First-principles data

Calculations on the interface between a-Ga0.8Nd0.2O1.5 and 1L-WSe2 with r²SCAN with hybrid band edges (remark: a learned potential made the glass; this method failed its lab check; 4f levels left out) yield an Ec(Ga0.8Nd0.2O1.5) - Ec(WSe2) of 0.267 eV and an Ev(WSe2) - Ev(Ga0.8Nd0.2O1.5) of 2.991 eV.
With r²SCAN+rVV10, we obtain for a LaOF(101) (P4/nmm)/Co(10-10) (P63/mmc) stack (remark: this method missed its lab check) a static relative permittivity of the film normal to the interface of 13.7.